Simulation summary

With PBEsol, we obtain for CaCdAg4 (F-43m) a B_0 of 80 GPa.